With HISS, we obtain for substitutional Si on the Hf site in monoclinic hafnium dioxide (P2_1/c) (total spin moment of 0 μB in the 0 charge state and 1 μB in the -1 charge state, with a metastable structure in the 0 charge state) (remark: one vibration describes it poorly; such values missed their lab check) a Huang Rhys factor (charge 0, from the geometry of charge -1) of 49, an effective phonon energy (charge 0, along the 0/-1 configuration coordinate) of 43 meV and an effective phonon energy (charge -1, along the 0/-1 configuration coordinate) of 31 meV.
Calculations on PH3 adsorbed on the bare (110) facet of W (coverage 0.88 × 10¹⁴ cm⁻², molecular state) with RPA@PBEsol//r2SCAN+rVV10 (remark: not checked against measurements; at best metastable, as a reacted form is lower in r2SCAN+rVV10) yield an adsorption energy (negative if bound) of -1.33 eV.
Calculations on the reaction P-O + H2O → P-OH + H-O of one molecule with one P-O bond in amorphous phosphosilicate with a 1:8 phosphorus-to-silicon atom ratio (represented by Si32P4O74) (at one 1.58 Å bond picked for a low transition state and for a low product, with the attacked P bonded to 4 O, and the leaving O to 1 P and 1 Si at an angle of 147° to the bond) with r2SCAN+rVV10 (remark: the glass is a bond-switching model; the highest of 2 saddles; the H passes by way of another atom; a higher saddle may lie on the way) yield a zero-point correction to the transition-state energy (relative to the free gas and the empty glass) of 0.00 eV.
With DFT (PBEsol), we obtain for interstitial Ca diffusion in 4H-carborundum (path: the lowest for long-range travel within one plane, charge +2) (remark: not checked against measurements) a migration barrier of 2.63 eV.
Calculations on a freestanding nanowire (growth direction [100], diameter 0.48 nm) of cubic Co (cobalt metal) (Fm-3m) (temperature 300 K, axial current flow, 6 atoms in the 1D unit cell) with r2SCAN on rescaled PBEsol geometries (remark: not checked against measurements) yield a ballistic conductance (Fermi level shifted by -0.2 eV) of 3.02 G₀, a ballistic conductance (Fermi level shifted by -0.1 eV) of 3.20 G₀, a ballistic conductance (Fermi level shifted by +0.1 eV) of 3.55 G₀ and a ballistic conductance (Fermi level shifted by +0.2 eV) of 3.59 G₀.
Calculations on Zn-doped rocksalt AlN with 12.5% cation substitution and charge-compensating vacancies on 4.17% of the nitrogen sites (σ = 0, single SQS configuration, Al42Zn6N46) with HSE06 on r2SCAN+rVV10 geometries (remark: this method missed its lab check) yield a theoretical band gap (counting any defect levels) of 1.58 eV.
With detailed balance with unit sticking on r2SCAN+rVV10//rev-vdW-DF2, we obtain for CH3CH(CH3)NCHCHNC(CH2)CH3(ads) on NiAl(110) with Al/Ni termination (remark: the same calculation in rev-vdW-DF2 missed its lab check on binding energies) a log10 of the desorption rate constant in s⁻¹ (200 °C) of -11.2, a log10 of the desorption rate constant in s⁻¹ (300 °C) of -5.6 and a log10 of the desorption rate constant in s⁻¹ (400 °C) of -1.7.
With HSE06 on r2SCAN geometries, we obtain for an O atom (bonded to 1 In and 3 Zn; 3.45 Å from the defect) at interstitial H (charge -1; as a hydroxyl; nearest metals In at 2.5 Å, Zn at 2.7 Å, Zn at 2.7 Å, Zn at 2.7 Å and Zn at 2.7 Å) in a-In–Ga–Zn–O with cation ratio In:Ga:Zn = 1:1:4 (remark: such values missed their lab check; a learned potential made the glass; metals trap two of the electrons, and in HSE06 such forms are almost never as stable as charge +1; includes a lasting rearrangement of the glass) a quadrupole coupling C_Q of ¹⁷O of -2.75 MHz.
Calculations on the gas-phase reaction GeCl2(OiPr)2 → GeCl2(OiPr) + OiPr with ωB97M-V//PBE0-D3(BJ) (remark: not checked against measurements) yield a bond dissociation enthalpy at 298 K of 365.3 kJ/mol, a Gibbs energy of reaction at 298 K and 1 bar of 305 kJ/mol, a Gibbs energy of reaction at 500 K and 1 bar of 261 kJ/mol and a Gibbs energy of reaction at 700 K and 1 bar of 218 kJ/mol.
With rev-vdW-DF2//r2SCAN+rVV10, we obtain for the etch reaction 1/2 Ga2O3(s) + 3 HCl(g) + 2 CO(g) → GaCl3(CO)2(g) + 1.5 H2O(g) of Ga2O3(s) (C2/m) (remark: only r2SCAN+rVV10 has a lab check's verdict) an overall reaction energy per atom removed of -0.65 eV.
Calculations on the third transition state in the aqueous cleavage of the B-O bond of B(OH)2-OPO(OH)2 (a cluster model of borophosphosilicate glass) by acid hydrolysis with H3O⁺ (3 further explicit waters, etchant at 1 mol/L, associative path; at this point: B-O breaks) with ωB97M-V/SMD//B3LYP-D4 yield a B-O Wiberg bond order (bond to the leaving group) of 0.36, an intrinsic atomic orbital charge on the central B of 0.93 e and an intrinsic atomic orbital charge on the leaving O of -0.94 e.
With ωB97M(2)//PBE0-D3(BJ), we obtain for the gas-phase reaction Rh(iPr-amd)(cod) → Rh(iPr-amd) + cod (cod: 1,5-cyclooctadiene, iPr-amd: N,N'-diisopropylacetamidinato) (remark: not checked against measurements; the functionals disagree widely; a ground state's spin is unsure) a bond dissociation enthalpy at 298 K of 391.2 kJ/mol.